[r2SCAN+rVV10] AlGeTe (space group R-3m): elastic stiffness C11 = 94.8 GPa, elastic stiffness C12 = 24.9 GPa, elastic stiffness C13 = 10.8 GPa, elastic stiffness C33 = 39.1 GPa, elastic stiffness C44 = 11.8 GPa, elastic stiffness C14 = -1.3 GPa
[HSE06 hybrid DFT] PrBi2O4Cl (space group P4/mmm) (remark: 4f levels left out): calculated electronic band gap = 2.22 eV
[r2SCAN + SOC] rhombohedral LaOF (space group R-3m): spin-splitting energy ΔE (VB) = 0.00 meV, VB spin-splitting coefficient α = 0.00 eV Å, magnitude of the conduction-band spin splitting = 0.00 meV, SOC-induced spin-splitting parameter α (conduction band) = 0.00 eV Å
[r2SCAN meta-GGA] BaLa2TeO7 (space group P21/c): electronic band gap at the r2SCAN level without SOC = 3.92 eV
[r2SCAN+rVV10] Ba2PtSe (space group P4/mmm): VB1–VB2 splitting = 0.28 eV
[r2SCAN+rVV10] Ca3La5Se8 (space group R-3m): mean ε2 over 800–2500 nm (interband only, no Drude term) = 7.1
[r2SCAN meta-GGA] CaPtAuAl2 (space group P4/nmm): calcium 3d density of states at the Fermi energy per eV per calcium atom = 0.53, platinum 5d density of states at the Fermi energy per eV per platinum atom = 0.26, gold 5d density of states at the Fermi energy per eV per gold atom = 0.10, aluminum 3p density of states at the Fermi energy per eV per aluminum atom = 0.61
[r2SCAN meta-GGA] ordered Sc3AsTe0.5S1.5 (space group C2/m): ΔH_f = -1.79 eV atom⁻¹
[r2SCAN shifted to the HSE06 gap] ordered Cs0.5Na0.5ZnP (space group P-3m1): n(0) = 2.72, high-frequency dielectric constant ε_∞ = 7.40, 589 nm refractive index = 3.22, long-wavelength birefringence = 0.465, birefringence at 589 nm = 0.755, energy at which direct absorption first reaches 1 per micrometre = 1.72 eV
[r2SCAN meta-GGA] Ru5Ga6 (space group Immm): ruthenium 4d occupation number per atom = 7.5, band center ε_4d − E_F of occupied Ru states = -2.03 eV, gallium 4s occupation number per atom = 1.0, band center ε_4s − E_F of occupied Ga states = -7.22 eV, gallium 4p occupation number per atom = 1.9, band center ε_4p − E_F of occupied Ga states = -3.83 eV
[r2SCAN+rVV10] K4Pu3HfTe8 (space group R-3m): mean atoms-in-molecules (AIM) charge on K = 0.79 e, mean atoms-in-molecules (AIM) charge on Pu = 1.54 e, mean atoms-in-molecules (AIM) charge on Hf = 1.90 e, mean atoms-in-molecules (AIM) charge on Te = -1.21 e
[r2SCAN+rVV10] Y4As3Te (space group P63/mmc): DOS at the Fermi level = 0.22 per eV per atom